Within RPBE, a nitrogen interstitial in cubic aluminum (Al) (Fm-3m) (remark: not checked against measurements) is found to have a defect formation energy relative to the lowest-energy N site of 0.00 eV. Within PBEsol, 5-atom Al cluster on the Pt(111) surface (lowest-lying isomer found, unreacted with the support) (remark: the same calculation in r2SCAN+rVV10 missed its lab check) is found to have a −E_form per atom of the adsorbed cluster, relative to isolated adatoms (positive = stable) of -0.11 eV, a formation energy per metal atom (reference: bulk metal) of -1.26 eV, an energy released per atom on forming the adsorbed cluster from free gas-phase atoms (positive if exothermic) of 5.07 eV and an E_frag (3 + 2 atoms, fragments adsorbed) of -0.27 eV. an O vacancy occupied by a single H atom in amorphous In-Ga-Zn-O (In:Ga:Zn = 1:4:1) (site mean) was studied in r2SCAN (remark: a learned potential made the glass; not checked against measurements; leaves out levels buried in the valence band, so may be too shallow; some of its traps are shallow in r2SCAN, and may ionise in a larger cell), where its occupied defect-state KS energy minus CBM energy, charge -1 equals -0.57 eV. Within r2SCAN + Landauer transport, Ag at the (10-12)[1-210] symmetric tilt grain boundary in hcp Ru (taking the place of ruthenium atoms, 5.84 solute atoms per square nanometre) (remark: this method missed its lab check on pure metals' clean boundaries; may not be converged) is found to have a ΔγGB (specific resistance change from the clean GB) of 0.318 fΩ m², a RA product of 0.863 fΩ m², a mean electron reflection probability of 60.0 % and an area-normalised Landauer conductance, G/A of 0.6959 ×10¹⁵ S/m². Within optB88-vdW//rev-vdW-DF2, the (311) facet of cubic nickel disilicide (NiSi2) (Fm-3m) (outer planes as cut: Ni/Si/Si/Ni at depths of 0.0/0.4/1.2/1.6 Å) (remark: not checked against measurements) is found to have a WF of 4.6 eV. In experiments on NiSi2 (Fm-3m), the work function is 5.03 eV. the gas-phase dissociation GaMe3(NMe3) → GaMe2(NMe3) + CH3 was studied in ωB97M-V//ωB97X-D3(BJ) (remark: not checked against measurements), where its bond dissociation energy at 0 K equals 3.38 eV. SiH3 adsorbed on Ir(111) precovered with 3.1 acac per nm² (1.61 nm² cell, acac: acetylacetonate) was studied in r2SCAN+rVV10//rev-vdW-DF2 (remark: the same calculation in rev-vdW-DF2 missed its lab check on clean surfaces; a bond is so stretched that an adsorbate may be little more than its pieces; the layer rearranges into a higher form than its reference, and a lower one may exist; the layer has a lower arrangement that the search missed; the search may have missed a lower arrangement of the layer), where its reaction energy of formation from gaseous SiH4 and gaseous H2 equals -2.14 eV. Pt on Si's site in Si2ON2 (Cmc21) was studied in DD-RSH-CAM, where its dNN(Pt–O) at q = +2 equals 1.80 Å, its off-centre displacement of the Pt atom at charge +2 equals 0.20 Å, its dNN(Pt–O) at q = +1 equals 1.87 Å, its off-centre displacement of the Pt atom at charge +1 equals 0.28 Å, its dNN(Pt–O) at q = 0 equals 1.93 Å and its off-centre displacement of the Pt atom at charge 0 equals 0.37 Å. H atom transfer from adsorbed CH3CHCH to the Si-terminated Mo3Si(110) surface, leaving CH3CCH* was studied in r2SCAN+rVV10//rev-vdW-DF2 (remark: the same calculation in rev-vdW-DF2 missed its lab check), where its activation barrier relative to the adsorbed reactant equals 0.79 eV. the gas-phase electron-impact dissociative ionization (CuF)2 + e⁻ → CuF⁺ + CuF + 2e⁻ was studied in PBE0-D3(BJ)//ωB97X-D3(BJ) (remark: not checked against measurements), where its minimum energy thermochemically required for the reaction at 0 K equals 12.12 eV. Within r2SCAN-D4//PBE0-D3(BJ), the gas-phase reaction AlMe2Cl + HF → AlMeFCl + CH4 (remark: not checked against measurements; the reactants first form a complex; the barrier from the reactants' complex may be much higher) is found to have an enthalpy of activation, ΔH‡, at T = 298 K for a single step, with separated reactants as the zero of enthalpy of -37.3 kJ/mol. hexagonal SrAlGe (P-6m2) (cell and coordinates from the r²SCAN meta-GGA) was studied in HSE06 (remark: the lattice has imaginary phonons at 295 K in one or more functionals), where its (ρ₀λ)_a, constant mean free path equals 17.7 ×10⁻¹⁶ Ω m², its resistivity–mean free path product for transport along c, constant-λ approximation equals 25.4 ×10⁻¹⁶ Ω m² and its ρλ product (constant mean free path, from the direction-averaged conductivity) equals 19.7 ×10⁻¹⁶ Ω m². Within r2SCAN, zinc blende AlN with Sc on 29.2% of the cation sites (stress-free, one quasi-random Al34Sc14N48 cell) is found to have a lattice parameter a of 4.517 Å. Within r2SCAN+rVV10 on rescaled r2SCAN geometries, a nitrogen interstitial in orthorhombic nickel monosilicide (NiSi) (Pnma) (lowest-energy site, N coordinated by 2 Si and 3 Ni, N from NH3 with H2 as by-product) (remark: not checked against measurements) is found to have a heat of solution without zero-point correction of 2.76 eV and a solution energy E_sol with r²SCAN ZPE of 2.35 eV. Within LC-ωPBE-D3(BJ)/SMD//B3LYP-D4, the aqueous cleavage of the Si-O bond of Si(OH)F2-OSiH3 (a cluster model of SiO2) by HF2⁻ (no further explicit waters, etchant at 1 mol/L, associative path) (remark: this method missed its lab check; the change with temperature is unreliable; with so few waters the separated reactants lie too high, so the etchant seems too reactive) is found to have a log10 k (Eyring, per bond, k in s⁻¹, 80 °C, 1 M etchant) of 5.5. Within PBEsol ΔSCF on r2SCAN+rVV10 geometries, a C atom (in C2H5S; bonded to 3 H and C) of the adsorbed product of the step EtSH → SEt* + H* (EtSH dissociates at a bond to H) on adsorbate-free Mo (110) facet (adsorbate coverage of 0.89 per nm²) (remark: its lab check passed, but had no case like this; the product may have lower forms) is found to have a BE(C 1s) relative to the Fermi edge with single-line experimental calibration of 285.09 eV.